{"compound": "lithium chromium technetium oxide (LiCrTcO4)", "space_group": "#7", "method": "r²SCAN+U", "largest atomic magnetic moment [Bohr magnetons]": 2.38, "saturation magnetization [T]": 0.00, "lowest energy among non-FM spin configurations, referenced to FM [meV per magnetic atom]": -99.5}